GeSi2O6 [C2], +1% biaxial strain in the (001) plane; PET-MAD-S 1.6 (machine-learned potential); ΔE vs. the undeformed cell: 0.653 meV atom⁻¹; average in-plane normal stress (+ tensile, − compressive): 0.805 GPa
orthorhombic PbAl₂S₄ [Cccm], biaxial ε∥ = +2%, (001) plane; PET-OMat-S (machine-learned potential); ΔE vs. the undeformed cell: 4.961 meV atom⁻¹; average in-plane normal stress (+ tensile, − compressive): 1.607 GPa
tetragonal aluminum phosphate [I4̄], +2% (001) biaxial strain, out-of-plane dimension fixed; r2SCAN; ΔE vs. the undeformed cell: 1.541 meV atom⁻¹; average in-plane normal stress (+ tensile, − compressive): 0.779 GPa
trigonal strontium cerate [P3m1], -3% (0001) biaxial strain, out-of-plane dimension fixed; MACE-MPA-0 (machine-learned potential); ΔE vs. the undeformed cell: 24.92 meV atom⁻¹; average in-plane normal stress (+ tensile, − compressive): -9.172 GPa
zirconium disulfide, freestanding sheet, uniaxial strain εxx = +0.75%, x ∥ shortest lattice vector; r2SCAN; ΔE vs. the undeformed cell: 0.498 meV atom⁻¹; uniaxial stress as force per unit width (positive for tension): 0.583 N/m
tetragonal strontium hafnate [I4/mcm], biaxial ε∥ = +1.5%, (001) plane; PET-OMat-S (machine-learned potential); ΔE vs. the undeformed cell: 5.647 meV atom⁻¹; average in-plane normal stress (+ tensile, − compressive): 4.259 GPa
monoclinic InGa₃O₆ [Cm], +4.5% (001) biaxial strain, out-of-plane dimension fixed; PBE; ΔE vs. the undeformed cell: 43.97 meV atom⁻¹; average in-plane normal stress (+ tensile, − compressive): 12.18 GPa
orthorhombic MgZnO₂ [Pmc2₁], -1.6% uniaxial deformation along [100]; rigid-ion Morse (force field); ΔE vs. the undeformed cell: 0.907 meV atom⁻¹; axial stress under uniaxial loading (tensile positive): -1.547 GPa
BaCu2PBr [I4mm], +1% biaxial strain in the (001) plane; PBE; ΔE vs. the undeformed cell: 1.145 meV atom⁻¹; average in-plane normal stress (+ tensile, − compressive): 0.840 GPa
monoclinic Ta₂Nb₄CN₂ [C2], +0.5% uniaxial deformation along [001]; PET-OMat-S (machine-learned potential); ΔE vs. the undeformed cell: 0.272 meV atom⁻¹; axial stress under uniaxial loading (tensile positive): 1.256 GPa
FeNiB2 [Amm2], -1% biaxial strain in the (001) plane; MACE-MPA-0 (machine-learned potential); ΔE vs. the undeformed cell: 1.919 meV atom⁻¹; average in-plane normal stress (+ tensile, − compressive): -4.003 GPa
orthorhombic PbRu₃O₈ [Cmmm], biaxial ε∥ = -0.5%, (001) plane; SevenNet-0 (machine-learned potential); ΔE vs. the undeformed cell: 0.361 meV atom⁻¹; average in-plane normal stress (+ tensile, − compressive): -1.009 GPa
Mg2Zn3O5 [R3m], -3% biaxial strain in the (10-10) plane, other dimensions held; PBEsol; ΔE vs. the undeformed cell: 22.25 meV atom⁻¹; average in-plane normal stress (+ tensile, − compressive): -10.26 GPa
monoclinic La₃Al₃N₂O₆ [Cm], -1.5% uniaxial deformation along [010]; MACE-MPA-0 (machine-learned potential); ΔE vs. the undeformed cell: 1.680 meV atom⁻¹; axial stress under uniaxial loading (tensile positive): -2.342 GPa
Cd3SeTe2 [C222], -1.5% biaxial strain in the (100) plane; r2SCAN; ΔE vs. the undeformed cell: 3.397 meV atom⁻¹; average in-plane normal stress (+ tensile, − compressive): -1.126 GPa
gray antimony (Sb), +0.5% uniaxial deformation along [112̄0]; r2SCAN; ΔE vs. the undeformed cell: 0.159 meV atom⁻¹; axial stress under uniaxial loading (tensile positive): 0.301 GPa